Computed values

tetragonal LaNi$_4$Si$_2$ in I4/mcm, no. 140, (101) surface plane, 12.8 Å film by DFT-LDA → work function 3.9 eV
triclinic CsHg$_2$TlTe$_3$Se in P1, no. 1 by HSE06 hybrid DFT (remark: doubtful: it includes the strain energy of another functional's geometry) → energy of mixing ΔE$_{mix}$ (reference states: CsHg$_2$TlTe$_4$ and CsHg$_2$TlSe$_4$, both in space group I222) 3.383 meV/atom
monoclinic Ba$_4$PI$_5$ in C2/m, no. 12, (010) surface plane, 9.7 Å film by optB88-vdW → conduction band minimum below the vacuum level 2.2 eV
monoclinic MgBiS$_2$Br in C2/m, no. 12, (100) surface plane, 6.3 Å film by HISS → theoretical bandgap energy 2.4 eV
monoclinic ordered Sn$_{0.5}$Ge$_{0.5}$Si$_2$C$_2$ in Cm, no. 8 by PET-MAD-S 1.6 (machine-learned potential) → longitudinal sound velocity v$_l$ (polycrystalline) 8.502 km s⁻¹, aggregate shear-wave velocity V$_S$ 5.178 km s⁻¹, Debye temperature Θ$_D$ from the average sound velocity 723.3 K
tetragonal SrCuPtGe$_2$ in I$\bar{4}$m2, no. 119, bismuth atom occupying a germanium lattice site (BiGe), 1 in 10 by r2SCAN+SOC (remark: doubtful: it includes the strain energy of another functional's geometry) → ΔE$_{sub}$ 0.1 eV
rhombohedral CsAcS$_2$ in R$\bar{3}$m, no. 166, (11$\bar{2}$0) surface plane, 6.6 Å film by HSEsol → conduction band minimum below the vacuum level 1.7 eV
tetragonal Ir$_2$Co in I4/mmm, no. 139, (001) surface plane, 10.9 Å film by r2SCAN meta-GGA → work function 5.3 eV
YBiO$_2$I$_2$, bromine atom occupying an iodine lattice site (BrI) (next to 1 Bi, 4 I, 4 O and 4 Y) in a sheet, 1 in 8 by r2SCAN meta-GGA (remark: doubtful) → conduction band minimum below the vacuum level 4.2 eV
Nb4ZnC2P in P-6m2 by HSE06 hybrid DFT → density of states within about 0.4 eV of the Fermi energy 0.253 states/eV per atom
FePd3Cu in Cmcm, (100) surface, 3.9 Å film by HSE06 hybrid DFT (remark: doubtful: the cells may be in different spin or electronic states, so their differences needn't come from the stated change) → density of states within about 0.2 eV of the Fermi energy 0.292 states/eV per atom, spin polarization near the Fermi level -1.14 %, maximum local spin moment 3.764 Bohr magnetons
CdSnSeTe in R3m, neutral Te vacancy, 28-atom cell by r2SCAN+D3(BJ) → density of states within about 0.4 eV of the Fermi energy 0.223 states/eV per atom
Ge3Si7C2 in Cm, N substituting for C (next to 2 Ge and 2 Si), 1 in 6 by r2SCAN meta-GGA → cell length a 12.03 Å, unit-cell parameter b 3.667 Å, length of lattice vector c 10.24 Å, ⟨d$_{NN}$⟩ (dopant site, 4-fold coordination) 2.050 Å, volume change per atom 0.130 %
orthorhombic TaIr$_5$ in Cmmm, no. 65, (010) surface plane, 5.8 Å film by HSE03 → density of states within about 0.2 eV of the Fermi energy 0.674 states/eV per atom
α-Sr$_2$VO$_4$, chromium atom occupying a vanadium lattice site (Cr$_{\mathrm{V}}$), 1 in 5 by PBEsol+DMFT → largest paramagnetic-state d-shell local moment at long times 2.819 Bohr magnetons, largest instantaneous d-electron local moment 3.006 Bohr magnetons
TaMoN in P4/nmm, (101) surface, 8.6 Å film by r2SCAN+SOC → work function 4.6 eV
Sc2CuAl in P4/mmm by DFT (PBEsol) → elastic tensor component C$_{33}$ 116.9 GPa, elastic tensor component C$_{44}$ 73.45 GPa, Poisson's ratio ν$_H$ in the Hill approximation 0.271
monoclinic CuAl$_7$ in Cm, no. 8, germanium atom occupying an aluminum lattice site (GeAl) (next to 8 Al and 4 Cu), 1 in 42 by r2SCAN+SOC → density of states within about 0.4 eV of the Fermi energy 0.333 states/eV per atom
CdHg2S2Se in C2, neutral Hg interstitial, 24-atom cell, from the pure elements by rVV10 → E$_{form}$ 1.8 eV
tetragonal PtAuAl$_4$ in P4/mmm, no. 123, neutral gold vacancy (VAu), 24-atom cell, from the pure elements by SCAN (remark: doubtful: it includes the strain energy of another functional's geometry) → E$_{form}$ 3.9 eV
Zr$_2$PbC MAX phase, (11$\bar{2}$0) surface plane, 6.7 Å film by HSEsol → work function 3.3 eV
monoclinic SrRuP$_2$O$_8$ in C2/m, no. 12, germanium atom occupying a phosphorus lattice site (GeP), 1 in 6 by r2SCAN meta-GGA → cell length a 7.994 Å, unit-cell parameter b 5.268 Å, length of lattice vector c 7.421 Å, ⟨d$_{NN}$⟩ (dopant site, 4-fold coordination) 1.751 Å, volume change per atom 1.344 %
rhombohedral Y$_2$C$_3$N$_6$ in R$\bar{3}$c, no. 167 by HSE06 hybrid DFT → cell volume per atom 16 Å3/atom
tetragonal BaCaAsF in P4/nmm, no. 129, (101) surface plane, 8.4 Å film by HSE06 hybrid DFT → mean nearest-neighbor separation 2.728 Å, distance between the top and bottom atomic planes of the slab 7.898 Å, shortest interatomic distance 2.521 Å